{"compound": "Ca2NdRuO6", "space_group": "Fm-3m", "method": "SOGGA11", "remark": "doubtful", "magnetic moment [Bohr magnetons per atom]": 0.07}